amorphous InGaZnO4 (cooled at 3 K/ps), O atom (bonded to 3 In and 1 Zn; 3.40 Å from the defect) at an O vacancy holding two H (charge +2; as one H on metal and a hydroxyl; the missing O was bonded to 1 In, 1 Ga and 2 Zn; nearest metals Ga at 1.9 Å, Zn at 2.1 Å, Zn at 2.5 Å, In at 2.6 Å and Ga at 3.5 Å) / LAK on r2SCAN geometries (remark: such values missed their lab check; a learned potential made the glass; includes a lasting rearrangement of the glass) / C_Q(¹⁷O): -2.14 MHz